formula & space group & method & remark & net magnetic moment [μB/atom] \\
\hline
Ni2Se & #129 & r²SCAN & - & 0.00 \\
Sc6TeSe5 & #187 & r²SCAN & - & 0.00 \\
Sc2Ti2O7 & C2/m & HSEsol & - & 0.00 \\
CaB4 & #127 & r2SCAN+rVV10 & - & 0.00 \\
AlNi7S16 & #148 & r²SCAN & the magnetic order is undecided & 0.08 \\
AuTi6Sb & #200 & r²SCAN & the magnetic order is undecided & 0.00 \\
TaTiSe4 & #10 & r2SCAN+D4 & - & 0.00 \\
HfBa12Na15As16 & #1 & r2SCAN+rVV10 & - & 0.00 \\
Co4ThHo & #216 & r²SCAN & 4f moments left out & 0.52 \\
Co10Ge3O16 & #166 & HSE06 & - & 0.00 \\
NbTl2OF5 & #107 & HSE06+D3 & - & 0.00 \\
Sc16RuMo7O48 & Fmmm & r²SCAN & the magnetic order is undecided & 0.03 \\
Ta2Ba3S7 & #139 & r²SCAN & - & 0.00 \\
TiZr31N32 & #221 & PBEsol & - & 0.00 \\
ordered Sb2Se0.75S2.25 & #2 & HSE06+D3 & - & 0.00 \\
4H-SnSe2 & P63mc & vdW-DF-cx & - & 0.00 \\